First-principles data

| Formula | Space group | System | Theory | Result | experiment |
|---|---|---|---|---|---|
| orthorhombic Cu₂Ca₃Sr | No. 38 | - | r²SCAN | total magnetic moment per atom 0.0 μ_B/atom | - |
| cubic Mn₂KF₆ | No. 225 | - | r2SCAN+U | largest atomic magnetic moment 3.86 μ_B; μ0M 0.81 T; Fermi-level spin polarization magnitude 100 %; energy of the lowest non-ferromagnetic order relative to the ferromagnetic state 18 meV per magnetic atom | - |
| rhombohedral SnCsCl₃ | No. 160 | - | the Wannier-Mott model (on r2SCAN's masses and permittivity) | calculated exciton binding energy included in the optical gap 0.10 eV | - |
| tetragonal Co₂CsTe₂ | No. 139 | - | r2SCAN+rVV10 | cell volume per atom 27 Å³/atom | - |
| trigonal CaFeO₃H | No. 164 | - | r2SCAN+rVV10 | largest atomic magnetic moment 3.56 μ_B; μ0M 0.00 T; energy of the lowest non-ferromagnetic order relative to the ferromagnetic state -181 meV per magnetic atom | - |
| BaFe2O4 | Ima2 | transition: Néel | r2SCAN+U fit to orders, Monte Carlo | antiferromagnetic ordering temperature T_N by total-energy mapping 732 K | BaFe2O4 (orthorhombic, Cmc21): Néel temperature 880 K |
| cubic GaIrOsTi | No. 216 | - | r²SCAN | shear modulus μ 140 GPa; modulus of elasticity in tension 356 GPa | - |
| hexagonal Zr₅Sb₃P | No. 193 | - | PBEsol | cell volume per atom 20 Å³/atom | - |
| Cs2Co3S4 | Ibam | - | r2SCAN+rVV10 | E_form -0.9 eV per atom | - |
| Cs2SbBr2Cl4 | P4/mmm | - | HSE06 | calculated bandgap energy 0.0 eV | - |
| tetragonal CrMnLiF₆ | No. 102 | - | HSE06 | calculated bandgap energy 4.8 eV | - |
| tetragonal Zn₄Cu₃Ru₂Sc₃ | No. 123 | spin-restricted | r²SCAN | mass density 7.34 g/cm^3; cohesive energy 3.84 eV per atom; Fermi-level density of states 0.32 per eV per atom | - |